Calculated properties

in-plane Al diffusion along the coincidence interface between Cu(111) and Si-terminated 3C-SiC(111), matched at 13:9 surface cells, rotated by 13.9°, SiC strained by -1.4% and -1.4%; DFT-PBEsol (remark: the same calculation in r2SCAN missed its lab check; an idealized interface); migration barrier of the pair of substitutional Al and a vacancy on Cu sites (along [-101]) 0.74 eV; migration barrier of the pair of substitutional Al and a vacancy on Cu sites (along [1-21]) 0.74 eV